{"formula": "4H-SiC(000-1) with hydrogen surface termination", "case": "reaction SiH3(g) + H* → SiH4(g) (abstraction by a radical) at a surface C atom, 0.98 nm² supercell", "xc": "r²SCAN+rVV10", "remark": "its k-points omit Γ, so the gap may be too wide", "E_HOMO (slab, vs. vacuum, before reaction) [eV]": -4.18, "lowest unoccupied orbital energy of the unreacted slab on the vacuum scale [eV]": -0.94, "position of the slab's highest filled level on the vacuum scale following the reaction and release of any volatile product [eV]": -4.28}